Calculated properties

Compound & Case & Functional & Minimum As-Mo distance from the solute [Å] & net atomic charge of the As solute (Bader) [e] & Arsenic solute atomic volume from Voronoi analysis [Å³] \\
\hline
As at the Σ7 (321)/[$\bar{1}$11] symmetric tilt GB in bcc Mo & most energetically favourable site, 1 impurity atom per 0.93 nm² & r2SCAN meta-GGA & 2.51 & -0.92 & 15.3 \\